Calculated properties

Pt2RhRu3(11-20) (space group No. 156), 8.1 Å slab by HSE (remark: doubtful: it includes the strain energy of another functional's geometry) -> γ_surf 2.96 J/m2
AlGaAsSb(100) (space group No. 25), 18.8 Å slab by r²SCAN -> γ_surf 0.67 J/m2
SnAg3La4(100) (space group No. 139), 10.8 Å slab by r²SCAN -> γ_surf 0.79 J/m2
MnSrSb2(101) (space group No. 129), 8.1 Å slab by MACE-MPA-0 (machine-learned potential) (remark: not the ground state) -> γ_surf 0.44 J/m2
Mg5Sb(100) (space group No. 65), 6.6 Å slab by HSE (remark: doubtful: it includes the strain energy of another functional's geometry) -> γ_surf 0.63 J/m2
BaSnO3 (barium metastannate) (space group No. 15), (001) surface plane, 11.0 Å slab by GGA-PBEsol -> γ_surf 0.74 J/m2
BaAgCuSb2 (space group P4/nmm), (100) surface, 9.4 Å film by r2SCAN+D3(BJ) -> γ_surf 0.85 J/m2
InLaMg2Si(100) (space group No. 107), 8.8 Å slab by HSE (remark: doubtful: it includes the strain energy of another functional's geometry) -> γ_surf 1.03 J/m2